Simulation summary

* amorphous Si3N4 with 4.3 NH2 and 4.3 NH per nm², carrying the product of RuCpEt(CO)2 → RuC9H10O2* (with new covalent bonds), reaction Ru(C5H5)Et(CO)2* + H2 → RuHEt(CO)2* + CpH, 10 Pa gas pressure, 1.16 nm² cell: transition-state theory on rev-vdW-DF2//r2SCAN+rVV10 (remark: not checked against measurements; its edge-sharing tetrahedra may be unusually reactive; one patch of a glass that a learned potential made; the reference surface relaxed to a lower form; the slab has a lower form) Arrhenius activation energy of the reaction from the adsorbed state (250 °C) 1.70 eV, log10 of the rate constant of the reaction from the adsorbed state in s⁻¹ (250 °C) -5.1, log10 of the reverse rate constant in s⁻¹ (250 °C) 9.7, Arrhenius activation energy of desorption of the gaseous product (250 °C) 0.59 eV, log10 of the rate constant of desorption of the gaseous product in s⁻¹ (250 °C) 11.8, log10 of the reaction probability per collision (250 °C) -18.2
* bare TiN(100), reaction LaCp3 → C15H14La* + H* (by C-H scission, on the surface's metal atoms; LaCp3 = tris(cyclopentadienyl)lanthanum), 1.16 nm² cell, gas at 10 Pa: transition-state theory on r2SCAN+rVV10 (remark: this method missed its lab check on sticking probabilities) Arrhenius activation energy of the reaction from the adsorbed state (250 °C) 0.99 eV, log10 of the prefactor of the reaction from the adsorbed state in s⁻¹ (250 °C) 13.6, log10 of the rate constant of the reaction from the adsorbed state in s⁻¹ (250 °C) 4.0, log10 of the reverse rate constant in s⁻¹ (250 °C) 1.9, log10 of the reaction probability per collision (250 °C) -2.8
* amorphous SiO2 with 4.1 OH per nm², reaction Mo(CO)6 → Mo(CO)5* + CO at a full inhibitor layer of (dimethylamino)dimethyl(octyl)silane (bound by SiMe2(nOct)(NMe2) + H* → SiC10H23* + C2H7N; 2.8 per nm²), 1.45 nm² cell, gas at 10 Pa: transition-state theory on r2SCAN+rVV10 (remark: not checked against measurements; a higher saddle may lie on the way; an unconfirmed saddle; one patch of a glass that a learned potential made; the slab has a lower form; with estimated vibrations) Arrhenius activation energy of the reaction from the adsorbed state (250 °C) 2.83 eV, log10 of the prefactor of the reaction from the adsorbed state in s⁻¹ (250 °C) 12.1, log10 of the rate constant of the reaction from the adsorbed state in s⁻¹ (250 °C) -15.2, log10 of the reverse rate constant in s⁻¹ (250 °C) 11.0, log10 of the reaction probability per collision (250 °C) -25.3
* Si(100)-(2×1), with one H on each dimer atom, carrying the product of Si-H* + Ru(C6H6)(chd) → Si-Ru(C6H6)(chd·H)*, reaction Ru(C6H6)(chd·H)* + H2 → Ru(chd·H)(H2)* + C6H6 (with the co-reactant's H-H bond parted), 10 Pa gas pressure, 1.18 nm² cell: transition-state theory on ωB97M-V//r2SCAN+rVV10 (remark: not checked against measurements; a higher saddle may lie on the way; a lower path may exist; with estimated vibrations) Arrhenius activation energy of the reaction from the adsorbed state (250 °C) 1.17 eV, log10 of the rate constant of the reaction from the adsorbed state in s⁻¹ (250 °C) 0.1, log10 of the reaction probability per collision (250 °C) -12.0
* (2×1) oxygen-covered Mo(110) surface (½ ML in threefold sites), reaction MoO2Cl2 → MoOCl2* + O* at a full inhibitor layer of aniline (bound by aniline → C6H6N* + ½ H2; 3.9 per nm²), 10 Pa gas pressure, 1.82 nm² cell: transition-state theory on optB88-vdW//r2SCAN+rVV10 (remark: not checked against measurements; from a constrained structure, not a true saddle; the top may be a constrained point on the way into the layer; with estimated vibrations) Arrhenius activation energy of the reaction from the adsorbed state (400 °C) 1.15 eV, log10 of the rate constant of the reaction from the adsorbed state in s⁻¹ (400 °C) 2.4, log10 of the reverse rate constant in s⁻¹ (400 °C) 7.5, log10 of the forward rate per site in s⁻¹, ignoring the reverse reaction (400 °C) -6.3
* Cu2O(100) with 5.6 bridging OH per nm² (a model of copper's native oxide), carrying the product of Ru(cymene)(chd) → C16H21Ru* + H* (by C-H scission, and then H2O leaves to the gas, taking the surface's OH with it), reaction Ru(cymene)(C6H7)* + H2 → Ru(C6H7)(H2)* + cymene (with the co-reactant's H-H bond parted), 1.43 nm² cell, gas at 10 Pa: transition-state theory on optB88-vdW//r2SCAN+rVV10 (remark: not checked against measurements; a lower path may exist; crowded by its periodic images; from a constrained structure, not a true saddle; the precursor's own reaction is doubtful; with estimated vibrations) Arrhenius activation energy of the reaction from the adsorbed state (250 °C) 1.54 eV, log10 of the rate constant of the reaction from the adsorbed state in s⁻¹ (250 °C) -2.4
* Cu (100), bare, reaction HfCp(NMe2)3 → Hf(C5H5)(NMe2)2* + NMe2* (HfCp(NMe2)3 = (cyclopentadienyl)tris(dimethylamido)hafnium), 10 Pa gas pressure, 1.01 nm² cell: transition-state theory on r2SCAN+rVV10 (remark: this method missed its lab check on sticking probabilities; crowded by its periodic images; the adsorbed molecule has a nearly broken bond) Arrhenius activation energy of the reaction from the adsorbed state (250 °C) 0.77 eV, log10 of the prefactor of the reaction from the adsorbed state in s⁻¹ (250 °C) 9.7, log10 of the rate constant of the reaction from the adsorbed state in s⁻¹ (250 °C) 2.4, log10 of the forward rate per site in s⁻¹, ignoring the reverse reaction (250 °C) 2.4
* hydroxylated w-ZnO(0001) with 5.6 bridging OH nm⁻², reaction O-H* + MoF6 → O-MoF5* + HF (with that O pulled off the surface in the product's settled form), 10 Pa gas pressure, 1.08 nm² cell: transition-state theory on rev-vdW-DF2//r2SCAN+rVV10 (remark: this method missed its lab check on sticking probabilities; includes a rearrangement of the surface; the polar slab has an unscreened field; the saddle may be that of another motion) Arrhenius activation energy of the reaction from the adsorbed state (250 °C) 0.96 eV, log10 of the rate constant of the reaction from the adsorbed state in s⁻¹ (250 °C) 6.5
* Ru (0001), bare, reaction Ru(tmm)(CO)3 → Ru(tmm)(CO)2* + CO* (Ru(tmm)(CO)3 = tricarbonyl(trimethylenemethane)ruthenium) at a full inhibitor layer of (dimethylamino)dimethyl(octyl)silane (bound by SiMe2(nOct)(NMe2) → SiC12H28N* + ½ H2; 1.9 per nm²), 10 Pa gas pressure, 1.57 nm² cell: transition-state theory on r2SCAN+rVV10 (remark: not checked against measurements; from a constrained structure, not a true saddle; the rate leaves out the wait in a deeper state, so may be far too fast; the top may be a constrained point on the way into the layer; with estimated vibrations) Arrhenius activation energy of the reaction from the adsorbed state (250 °C) 0.61 eV, log10 of the prefactor of the reaction from the adsorbed state in s⁻¹ (250 °C) 12.1, log10 of the rate constant of the reaction from the adsorbed state in s⁻¹ (250 °C) 6.2, log10 of the reverse rate constant in s⁻¹ (250 °C) -12.3, log10 of the reaction probability per collision (250 °C) -2.8
* amorphous MoO3 with 4.1 OH per nm² (a model of molybdenum's native oxide), reaction Ru(EtCp)2 → C14H17Ru* + H* (by C-H scission, and then H2O leaves to the gas; Ru(EtCp)2 = bis(ethylcyclopentadienyl)ruthenium) at a full inhibitor layer of 3-hexyne (bound by hexyne + H* → C6H11*; 2.7 per nm²), less one molecule per cell,, 1.46 nm² cell, gas at 10 Pa: transition-state theory on optB88-vdW//r2SCAN+rVV10 (remark: not checked against measurements; from a constrained structure, not a true saddle; its electronic state is in doubt; one patch of a glass that a learned potential made; with estimated vibrations) Arrhenius activation energy of the reaction from the adsorbed state (250 °C) 1.42 eV, log10 of the rate constant of the reaction from the adsorbed state in s⁻¹ (250 °C) -0.1, log10 of the reverse rate constant in s⁻¹ (250 °C) 5.1, log10 of the reaction probability per collision (250 °C) -9.2
* bare W(110), reaction WF6 → WF5* + F* at a full inhibitor layer of acetic acid (bound by AcOH → C2H3O2* + ½ H2; 7.4 per nm²), less one molecule per cell,, 1.48 nm² cell, gas at 10 Pa: transition-state theory on rev-vdW-DF2//r2SCAN+rVV10 (remark: not checked against measurements; from a constrained structure, not a true saddle; the adsorbed precursor is ionized, so this holds only at about one per cell; the inhibitors move aside, over an unknown barrier; with estimated vibrations) Arrhenius activation energy of the reaction from the adsorbed state (400 °C) 2.45 eV, log10 of the rate constant of the reaction from the adsorbed state in s⁻¹ (400 °C) -7.3, log10 of the forward rate per site in s⁻¹, ignoring the reverse reaction (400 °C) -12.4
* amorphous HfO2 with 6.7 OH per nm², reaction O-H* + HfCl4 → O-HfCl3* + HCl at a full inhibitor layer of 1,2-ethanedithiol (bound by ethanedithiol + OH* → C2H5S2* + H2O; 3.3 per nm²), less one molecule per cell,, 1.19 nm² cell, gas at 10 Pa: transition-state theory on HSE06-D3(BJ)//r2SCAN+rVV10 (remark: not checked against measurements; an unconfirmed saddle; one patch of a glass that a learned potential made; with estimated vibrations) Arrhenius activation energy of the reaction from the adsorbed state (250 °C) 1.00 eV, log10 of the rate constant of the reaction from the adsorbed state in s⁻¹ (250 °C) 3.5, log10 of the reaction probability per collision (250 °C) -0.1
* amorphous InGaZnO$_4$ film surface with an areal OH density of 6.9/nm², reaction O-H* + Ru(EtCp)2 → O-Ru(EtCp)* + EtCpH (Ru(EtCp)2 = bis(ethylcyclopentadienyl)ruthenium) at a full inhibitor layer of aniline (bound by aniline + OH* → C6H6N* + H2O; 4.3 per nm²), 10 Pa gas pressure, 1.16 nm² cell: transition-state theory on r2SCAN+rVV10 (remark: not checked against measurements; a higher saddle may lie on the way; one patch of a glass that a learned potential made; the slab has a lower form; with estimated vibrations) Arrhenius activation energy of the reaction from the adsorbed state (250 °C) 3.86 eV, log10 of the prefactor of the reaction from the adsorbed state in s⁻¹ (250 °C) 12.7, log10 of the rate constant of the reaction from the adsorbed state in s⁻¹ (250 °C) -24.5, log10 of the reverse rate constant in s⁻¹ (250 °C) 12.2, log10 of the reaction probability per collision (250 °C) -36.5
* hydroxylated monoclinic ZrO$_2$($\bar{1}$11) with 4.5 bridging OH nm⁻², reaction O-H* + Ru(EtCp)(dmpd) → O-Ru(EtCp)* + Hdmpd (Ru(EtCp)(dmpd) = (2,4-dimethylpentadienyl)(ethylcyclopentadienyl)ruthenium), 10 Pa gas pressure, 1.33 nm² cell: transition-state theory on optB88-vdW//r2SCAN+rVV10 (remark: r2SCAN+rVV10 missed its lab check on sticking probabilities) Arrhenius activation energy of the reaction from the adsorbed state (250 °C) 1.34 eV, log10 of the rate constant of the reaction from the adsorbed state in s⁻¹ (250 °C) 1.3, log10 of the reverse rate constant in s⁻¹ (250 °C) 5.5, log10 of the reaction probability per collision (250 °C) -7.2
* Ru(EtCp)(NC4H4)-exposed amorphous TiO$_2$ (4.1 OH·nm⁻²) carrying O-Ru(EtCp)* from reaction with O-H*, with pyrrole released, reaction Ru(EtCp)* + H2 → RuH* + EtCpH, 10 Pa gas pressure, 1.46 nm² cell: transition-state theory on HSE06-D3(BJ)//r2SCAN+rVV10 (remark: not checked against measurements; from a constrained structure, not a true saddle; one patch of a glass that a learned potential made; with estimated vibrations) Arrhenius activation energy of the reaction from the adsorbed state (250 °C) 1.71 eV, log10 of the rate constant of the reaction from the adsorbed state in s⁻¹ (250 °C) -2.1, log10 of the reaction probability per collision (250 °C) -19.0
* Co (0001), bare, reaction C5H7O2* + H2 → Hacac + H* at a full inhibitor layer of acetylacetone (enol) (bound by Hacac → C5H7O2* + ½ H2; 2.7 per nm²), 10 Pa gas pressure, 1.47 nm² cell: transition-state theory on r2SCAN+rVV10 (remark: this method missed its lab check on layers' densities and losses) Arrhenius activation energy of the reaction from the adsorbed state (250 °C) 1.16 eV, log10 of the prefactor of the reaction from the adsorbed state in s⁻¹ (250 °C) 10.9, log10 of the rate constant of the reaction from the adsorbed state in s⁻¹ (250 °C) -0.3, log10 of the reaction probability per collision (250 °C) -13.5
* a-Ta$_2$O$_5$ at 4.7 OH nm⁻² with surface-bound O-MoH(C$_5$H$_5$)$_2$* from the Cp2MoH2 + O-H* step with H$_2$ elimination, reaction MoH(C5H5)2* + H2 → MoH2(C5H5)2* + H* (with that H on an atom that held the fragment, and then MoC10H12 leaves to the gas), 10 Pa gas pressure, 1.27 nm² cell: transition-state theory on ωB97M-V//r2SCAN+rVV10 (remark: not checked against measurements; a lower path may exist; one patch of a glass that a learned potential made; the precursor's own reaction is doubtful; the slab has a lower form) Arrhenius activation energy of the reaction from the adsorbed state (250 °C) 1.11 eV, log10 of the rate constant of the reaction from the adsorbed state in s⁻¹ (250 °C) 0.9, log10 of the reverse rate constant in s⁻¹ (250 °C) 1.5, log10 of the reaction probability per collision (250 °C) -11.9
* amorphous Al$_2$O$_3$ film surface with an areal OH density of 7.2/nm², reaction [C8H11O2Si]* + Mo(CO)6 → [C8H11O2Si]Mo(CO)5* + CO at a full inhibitor layer of trimethoxy(phenyl)silane (bound by SiPh(OMe)3 + H* → SiC8H11O2* + CH4O; 1.8 per nm²), 10 Pa gas pressure, 1.11 nm² cell: transition-state theory on rev-vdW-DF2//r2SCAN+rVV10 (remark: not checked against measurements; one patch of a glass that a learned potential made; the slab has a lower form; with estimated vibrations) Arrhenius activation energy of the reaction from the adsorbed state (250 °C) 1.32 eV, log10 of the rate constant of the reaction from the adsorbed state in s⁻¹ (250 °C) 0.2, log10 of the reverse rate constant in s⁻¹ (250 °C) 8.2, log10 of the reaction probability per collision (250 °C) -13.1
* Pt (111), bare, reaction C4H7O* + H2O → butanal + OH* at a full inhibitor layer of butanal (bound by butanal → C4H7O* + ½ H2; 5.4 per nm²), 10 Pa gas pressure, 1.67 nm² cell: transition-state theory on rev-vdW-DF2//r2SCAN+rVV10 (remark: r2SCAN+rVV10 missed its lab check on layers' densities and losses) Arrhenius activation energy of the reaction from the adsorbed state (250 °C) 1.48 eV, log10 of the rate constant of the reaction from the adsorbed state in s⁻¹ (250 °C) -2.1, log10 of the reverse rate constant in s⁻¹ (250 °C) 7.4, log10 of the reaction probability per collision (250 °C) -18.4
* (0001) surface of wurtzite CoO bearing 5.7 bridging OH groups per square nanometre, representing cobalt native oxide, reaction Ru(PhEt)(Et-chd) → Ru(PhEt)* + Et-chd (Ru(PhEt)(Et-chd) = (1-ethyl-1,4-cyclohexadiene)(ethylbenzene)ruthenium), 10 Pa gas pressure, 1.40 nm² cell: transition-state theory on HSE06-D3(BJ)//r2SCAN+rVV10 (remark: r2SCAN+rVV10 missed its lab check on sticking probabilities; a lower path may exist; crowded by its periodic images) Arrhenius activation energy of the reaction from the adsorbed state (250 °C) 1.47 eV, log10 of the rate constant of the reaction from the adsorbed state in s⁻¹ (250 °C) -0.4